According to GGA-PBEsol, intermetallic TiTaAl2 (space group Pmmm, no. 47) has a S-wave velocity of the polycrystalline material of 3.141 km/s and a Debye characteristic temperature from elastic data of 413.3 K. At the PET-OMat-S (machine-learned potential) level, Li2CuMoWO8 (space group P1, no. 1) shows a S-wave velocity of the polycrystalline material of 2.860 km/s and a Debye characteristic temperature from elastic data of 422.9 K. According to Stillinger-Weber (force field), ZnHg8S3Te6 (space group P31m) has a S-wave velocity of the polycrystalline material of 1.480 km/s and a Debye characteristic temperature from elastic data of 159.6 K. At the r²SCAN+D4 level, AlInGa2Zn2O8 (space group C2/m, no. 12) shows a S-wave velocity of the polycrystalline material of 3.770 km/s and a Debye characteristic temperature from elastic data of 571.1 K. At the GGA-PBE level, Si7Ge (space group P-43m, no. 215) shows a S-wave velocity of the polycrystalline material of 4.748 km/s and a Debye characteristic temperature from elastic data of 567.5 K. At the SevenNet-l3i5 (machine-learned potential) level, sodium lithium niobium oxide (NaLi3Nb4O12) (space group R3, no. 146) shows a S-wave velocity of the polycrystalline material of 2.789 km/s and a Debye characteristic temperature from elastic data of 404.6 K. At the MACE-MPA-0 (machine-learned potential) level, Ba2ZrTaO6 (space group Fm-3m) shows a S-wave velocity of the polycrystalline material of 3.222 km/s and a Debye characteristic temperature from elastic data of 435.8 K. At the GGA-PBE level, GaAlNP (space group P2221, no. 17) shows a S-wave velocity of the polycrystalline material of 4.117 km/s and a Debye characteristic temperature from elastic data of 546.0 K. According to PET-OMAD-S (machine-learned potential), Ta2Nb4N3 (space group C2/m) has a S-wave velocity of the polycrystalline material of 3.178 km/s and a Debye characteristic temperature from elastic data of 447.6 K. According to MACE-MPA-0 (machine-learned potential), HfSn3Si2Ge2O16 (space group Pmm2, no. 25) has a S-wave velocity of the polycrystalline material of 4.192 km/s and a Debye characteristic temperature from elastic data of 631.2 K. At the MACE-MPA-0 (machine-learned potential) level, Ti4PdPtNi2Si4 (space group Pm, no. 6) shows a S-wave velocity of the polycrystalline material of 3.443 km/s and a Debye characteristic temperature from elastic data of 472.8 K. According to MACE-MPA-0 (machine-learned potential), Zn4TeSe3 (space group P-43m, no. 215) has a S-wave velocity of the polycrystalline material of 2.144 km/s and a Debye characteristic temperature from elastic data of 243.2 K. At the MACE-MPA-0 (machine-learned potential) level, Li4TaNb3O12 (space group R3) shows a S-wave velocity of the polycrystalline material of 3.332 km/s and a Debye characteristic temperature from elastic data of 495.0 K. At the SevenNet-0+D3(BJ) (machine-learned potential) level, Li8Ge2SO7 (space group Pm, no. 6) shows a S-wave velocity of the polycrystalline material of 3.484 km/s and a Debye characteristic temperature from elastic data of 528.0 K. According to GGA-PBEsol, intermetallic Ti2CuAl (space group Pmmm, no. 47) has a S-wave velocity of the polycrystalline material of 3.277 km/s and a Debye characteristic temperature from elastic data of 445.2 K. According to MACE-MPA-0 (machine-learned potential), ZnCdIn4S8 (space group F-43m) has a S-wave velocity of the polycrystalline material of 2.282 km/s and a Debye characteristic temperature from elastic data of 268.8 K. According to PET-MAD-S 1.6 (machine-learned potential), Tl6TaNbSe8 (space group P-43m) has a S-wave velocity of the polycrystalline material of 0.925 km/s and a Debye characteristic temperature from elastic data of 98.20 K. According to PET-OMat-S (machine-learned potential), tantalum tungsten niobium carbide (Ta5WNb2C6) (space group Pm, no. 6) has a S-wave velocity of the polycrystalline material of 2.865 km/s and a Debye characteristic temperature from elastic data of 413.4 K. According to PET-OMat-S (machine-learned potential), Ga2Al2AsP3 (space group Fmm2, no. 42) has a S-wave velocity of the polycrystalline material of 3.627 km/s and a Debye characteristic temperature from elastic data of 430.8 K. At the PET-MAD-S 1.6+D3(BJ) (machine-learned potential) level, YInSc5N7 (space group Cm) shows a S-wave velocity of the polycrystalline material of 5.192 km/s and a Debye characteristic temperature from elastic data of 748.5 K. At the PET-OMat-S (machine-learned potential) level, HfMoZrTiO8 (space group P2) shows a S-wave velocity of the polycrystalline material of 2.751 km/s and a Debye characteristic temperature from elastic data of 388.8 K. At the PET-OMat-S (machine-learned potential) level, cesium potassium zinc selenide (Cs3K9Zn2Se8) (space group Cm, no. 8) shows a S-wave velocity of the polycrystalline material of 1.609 km/s and a Debye characteristic temperature from elastic data of 162.4 K. At the MACE-MPA-0 (machine-learned potential) level, aluminum indium nitride (Al5InN6) (space group P31m, no. 157) shows a S-wave velocity of the polycrystalline material of 4.950 km/s and a Debye characteristic temperature from elastic data of 728.0 K. According to PET-OMat-S (machine-learned potential), Ta3Nb3C2N4 (space group C2, no. 5) has a S-wave velocity of the polycrystalline material of 3.863 km/s and a Debye characteristic temperature from elastic data of 561.2 K. At the GGA-PBEsol level, Rb2O6IBr (space group R3m, no. 160) shows a S-wave velocity of the polycrystalline material of 1.828 km/s and a Debye characteristic temperature from elastic data of 229.8 K. At the GGA-PBE level, Al5PAs4 (space group R3m, no. 160) shows a S-wave velocity of the polycrystalline material of 3.499 km/s and a Debye characteristic temperature from elastic data of 407.0 K. At the GGA-PBE level, lithium tantalum niobium oxide (Li2TaNbO6) (space group Amm2, no. 38) shows a S-wave velocity of the polycrystalline material of 2.181 km/s and a Debye characteristic temperature from elastic data of 300.8 K. At the DFT-LDA level, Cd4ZnS3Se2 (space group Imm2, no. 44) shows a S-wave velocity of the polycrystalline material of 1.955 km/s and a Debye characteristic temperature from elastic data of 226.3 K. At the PET-MAD-S 1.6 (machine-learned potential) level, CdMg3SeTeS2 (space group Pmm2, no. 25) shows a S-wave velocity of the polycrystalline material of 2.257 km/s and a Debye characteristic temperature from elastic data of 252.5 K. According to GGA-PBEsol, HfZr3Si4S4 (space group I4mm, no. 107) has a S-wave velocity of the polycrystalline material of 3.990 km/s and a Debye characteristic temperature from elastic data of 516.9 K. According to PET-MAD-S 1.6 (machine-learned potential), Al2InGaN4 (space group Pm) has a S-wave velocity of the polycrystalline material of 4.447 km/s and a Debye characteristic temperature from elastic data of 646.6 K. At the GGA-PBE level, Al4Co3Ru (space group Im-3m) shows a S-wave velocity of the polycrystalline material of 4.323 km/s and a Debye characteristic temperature from elastic data of 619.9 K.